Calculated properties

| formula | space group | functional | ΔH_mix relative to CoSi (P213) and CoGe (P213) [meV atom⁻¹] |
|---|---|---|---|
| ordered CoSi0.5Ge0.5 | P21 | DFT-r2SCAN | 27.30 |